First-principles data

## (001)-oriented Ta5W6Mo surface (Immm), 20.3 Å slab
r2SCAN results
avg. NN distance r_NN: 2.750 angstrom
film thickness t from the outermost nuclear positions: 18.15 angstrom
smallest interatomic separation: 2.687 angstrom

## Ni3InSn2 (P6/mmm), Mg atom occupying an In lattice site, 1-in-6 replacement
PBEsol results
density of electronic states g(E) within roughly 0.4 eV on either side of the Fermi level: 0.430 states/eV per atom

## HgZn3Te4 (Cm)
PBEsol results
CBM effective mass: 0.05 m₀

## Ti3SiN2 (P6_3/mmc)
r2SCAN results
density of electronic states g(E) within roughly 0.4 eV on either side of the Fermi level: 0.378 states/eV per atom

## (001)-oriented CuCo2As2O8 surface (P-1), 12.4 Å slab
CHGNet 0.3.0 (machine-learned potential) results
surface energy: 0.2 J m⁻²

## cubic CaSiO3 perovskite (Pm-3m), Pd atom occupying a Si lattice site, dopant: Pd, 7.14%
HSE06 results
lattice parameter a: 3.589 angstrom
per-atom volume change ΔV/V_0: 1.871 %

## TiRuRhIn (F-43m)
PBEsol results
formation energy from the elements: -0.6 eV atom⁻¹

## Rb2InBiCl6 (R3)
PET-MAD-S 1.6 (machine-learned potential) results
formation energy from the elements: -1.6 eV atom⁻¹

## (100)-oriented CeRuAsO surface (P4/nmm), 6.1 Å slab
PBEsol results
density of electronic states g(E) within roughly 0.2 eV on either side of the Fermi level: 1.910 states/eV per atom
spin polarization near the Fermi level: 70.21 %
largest local magnetic moment (spin contribution): 0.489 μB

## CuGaTe2, (110)-oriented film, with a thickness of about 8 Å
PBEsol results
E_vac − E_VBM: 4.8 eV

## Sr2Ag2Ge (C2/c)
r2SCAN results
lattice parameter a: 10.25 angstrom
unit-cell parameter b: 6.000 angstrom
lattice constant c: 8.677 angstrom
crystallographic density D_x: 5.968 g/cm^3
avg. NN distance r_NN: 2.968 angstrom
conventional unit cell angle β: 104.7 degrees

## Ga2Al3 (R-3m), neutral Al vacancy (next to 9 Al and 3 Ga), 65-atom supercell
r2SCAN results
density of electronic states g(E) within roughly 0.4 eV on either side of the Fermi level: 0.356 states/eV per atom

## HfVSnS6 (Cm), sheet, 1 layer
r²SCAN+D3(BJ) results
cleaving energy: 0.3 J m⁻²

## VRh (P4/mmm), Mn atom occupying a vanadium lattice site, 1-in-16 replacement
HISS results
density of electronic states g(E) within roughly 0.4 eV on either side of the Fermi level: 0.529 states/eV per atom

## (111)-oriented L12 CrPt3 surface, 4.5 Å slab
r2SCAN results
remark: doubtful
surface energy: 1.9 J m⁻²

## Ti2In2N (R-3m), (11-20) surface, 10.9 Å film
AM05 results
remark: doubtful: it includes the strain energy of another functional's geometry
surface energy: 1.5 J m⁻²